Computed values

Cu diffusion along the coincidence interface of Ir(111) with N-terminated TiN(111), matched at 16:13 surface cells, rotated by 13.9°, TiN strained by 0.8% and 0.8%
functional: r2SCAN
remark: this method missed its lab check; an idealized interface
energy of the substitutional Cu above the most stable state of Cu there: 0.23 eV
energy of the Cu interstitial or interstitialcy above the most stable state of Cu there: 0.00 eV

Cu diffusion along the Σ5 (001) twist grain boundary in fcc Al
functional: RPBE
remark: the same calculation in r2SCAN missed its lab check
energy of the substitutional Cu above the most stable state of Cu there: 0.00 eV
energy of the pair of substitutional Cu and a vacancy on Al sites above the most stable state of Cu there: 0.36 eV
energy of the Cu interstitial or interstitialcy above the most stable state of Cu there: 0.33 eV

Cu diffusion along the Σ9 (221)[1-10] symmetric tilt grain boundary in fcc Ir
functional: RPBE
remark: the same calculation in r2SCAN missed its lab check
energy of the substitutional Cu above the most stable state of Cu there: 0.00 eV
energy of the pair of substitutional Cu and a vacancy on Ir sites above the most stable state of Cu there: 1.21 eV
energy of the Cu interstitial or interstitialcy above the most stable state of Cu there: 1.24 eV